- La2CoNiSn4 [Amm2]: r²SCAN DOS at E_F with SOC 0.32 per eV per atom
- Pd2SnS3 [P-3m1]: r²SCAN DOS at E_F with SOC 0.45 per eV per atom